{"formula": "CH3N(CH2)CH2CHN(C)CH3 on Al/Co-terminated CoAl(110)", "xc": "rev-vdW-DF2", "d_min(C–Co), adsorbate C to surface Co [Å]": 1.76, "d_min(C–Al), adsorbate C to surface Al [Å]": 2.36, "d_min(N–Al), adsorbate N to surface Al [Å]": 2.08, "maximum C–N bond distance in the adsorbate [Å]": 1.51, "d(C–C) in the adsorbate [Å]": 1.52}